Crystal, Symmetry, System, Theory, γ_surf [J/m²]
monoclinic Fe₅CoGe₆(101̄), P2/m, -, DFT (r2SCAN), 1.38
Ta5Nb3, P4/mmm, (110) surface, DFT (r2SCAN), 2.42
monoclinic La₅Au₂(201̄), C2/c, -, DFT (r2SCAN), 0.86
monoclinic Gd₂W₂O₉(110), P2₁/c, -, r2SCAN+U, 0.92